DFT results

Task: estimate the harmonic transition-state theory on RPBE//rev-vdW-DF2 result for the reaction Co(acac)* + O* → Co(CH3C(O)CHC(CH2)O)* + OH* on Co(0001) (acac: acetylacetonate) (remark: the barrier may be too low, as DFT didn't follow the whole path).
Answer: log10 of the forward rate constant in s⁻¹ at 200 °C, per site at unit coverages 3.5, log10 of the forward rate constant in s⁻¹ at 300 °C, per site at unit coverages 5.1, log10 of the forward rate constant in s⁻¹ at 400 °C, per site at unit coverages 6.2 and 300 °C reverse rate constant per site at unit coverages, log10(k/s⁻¹) 6.3